Calculated properties

Task: estimate the DFT (r2SCAN) result for Be$_{4}$HgTe$_{5}$ (space group I$\bar{4}$m2).
Answer: net spin moment 0.00 μB per atom

Q: What does DFT (r2SCAN) give for Ag$_{14}$O$_{37}$Sb$_{12}$ (space group R$\bar{3}$)?
A: The net spin moment is 0.00 μB per atom.

Task: estimate the DFT (r2SCAN) result for Fe3Ni6H8 (space group C2/m).
Answer: net spin moment 0.00 μB per atom

Q: What does r2SCAN+rVV10 give for Ge$_{2}$S$_{5}$Sn (space group P4$_{1}$2$_{1}$2)?
A: The net spin moment is 0.00 μB per atom.

Q: What does r2SCAN+rVV10 give for tin(IV) oxide (SnO$_{2}$) (space group Pbca)?
A: The net spin moment is 0.00 μB per atom.

Q: What does r2SCAN+U give for NiO$_{6}$W$_{2}$ (space group P4$_{2}$/mnm)?
A: The net spin moment is 0.00 μB per atom.

Task: estimate the hybrid DFT (HSE06) result for BaAu2O4 (space group I41/a).
Answer: net spin moment 0.00 μB per atom

Q: What does DFT (r2SCAN) give for Y3PuGe3 (space group C2)?
A: The net spin moment is 0.00 μB per atom.

Task: estimate the DFT (PBEsol) result for Ba$_{2}$IrO$_{6}$Ta (space group Fm$\bar{3}$m).
Answer: net spin moment 0.00 μB per atom

Q: What does rev-vdW-DF2 give for F$_{2}$I$_{2}$Pt$_{3}$RhSe$_{4}$ (space group P1)?
A: The net spin moment is 0.00 μB per atom.

Task: estimate the hybrid DFT (HSE06) result for Ga3AlSbAs3 (space group R3m).
Answer: net spin moment 0.00 μB per atom

Q: What does DFT (r2SCAN) give for AlIn$_{2}$P$_{3}$ (space group Cmc2$_{1}$)?
A: The net spin moment is 0.00 μB per atom.

Q: What does hybrid DFT (HSE06) give for ScCrO4 (space group I41/amd)?
A: The net spin moment is 0.17 μB per atom.

Q: What does DFT (r2SCAN) give for Ir3Ge7-type trimolybdenum heptaantimonide?
A: The net spin moment is 0.00 μB per atom.

Task: estimate the hybrid DFT (HSE06) result for actinium sesquioxide (Ac$_{2}$O$_{3}$) (space group P4$_{2}$/nmc).
Answer: net spin moment 0.00 μB per atom

Task: estimate the r2SCANh result for Cu$_{2}$MgSSe$_{3}$Si (space group Cm).
Answer: net spin moment 0.00 μB per atom

Task: estimate the DFT (r2SCAN) result for MoN (space group Cmce).
Answer: net spin moment 0.00 μB per atom

Q: What does DFT (r2SCAN) give for Ca$_{2}$Pd$_{4}$Zn$_{3}$ (space group Cmce)?
A: The net spin moment is 0.00 μB per atom.

Task: estimate the DFT (PBEsol) result for Li6Sr2PbO6 (space group R-3).
Answer: net spin moment 0.00 μB per atom

Q: What does DFT (r2SCAN) give for dicesium dimolybdate (Cs$_{2}$Mo$_{2}$O$_{7}$) (space group P$\bar{1}$)?
A: The net spin moment is 0.00 μB per atom.

Q: What does DFT (r2SCAN) give for U3Zr4P8 (space group R-3m)?
A: The net spin moment is 0.44 μB per atom.

Q: What does r2SCAN+rVV10 give for CdLu$_{2}$Se$_{4}$ (space group Imma)?
A: The net spin moment is 0.00 μB per atom.

Task: estimate the hybrid DFT (HSE06) result for olivine-type beryllium aluminium oxide.
Answer: net spin moment 0.00 μB per atom

Task: estimate the DFT (r2SCAN) result for Ag2NiO2 (space group C2/m) (remark: the magnetic order is undecided).
Answer: net spin moment 0.00 μB per atom

Task: estimate the DFT (r2SCAN) result for CoGa2Al (space group Cmmm).
Answer: net spin moment 0.00 μB per atom

Task: estimate the r2SCAN+rVV10 result for BeS$_{4}$Zn$_{3}$ (space group Pmn2$_{1}$).
Answer: net spin moment 0.00 μB per atom

Task: estimate the DFT (r2SCAN) result for Al$_{4}$PtRh (space group P4/mmm).
Answer: net spin moment 0.00 μB per atom

Q: What does DFT (r2SCAN) give for Hf$_{2}$InS$_{4}$ (space group R$\bar{3}$m)?
A: The net spin moment is 0.00 μB per atom.

Task: estimate the DFT (r2SCAN) result for Zr2Mn2FeSi (space group Cmcm).
Answer: net spin moment 0.00 μB per atom

Task: estimate the DFT (r2SCAN) result for C$_{13}$Ta$_{15}$ (space group C2/m).
Answer: net spin moment 0.00 μB per atom

Task: estimate the r2SCAN+rVV10 result for niobium monoarsenide (NbAs) (space group I4$_{1}$md).
Answer: net spin moment 0.00 μB per atom

Task: estimate the r2SCAN+rVV10 result for Ge$_{3}$Ni$_{12}$Se$_{2}$ (space group I$\bar{4}$m2).
Answer: net spin moment 0.00 μB per atom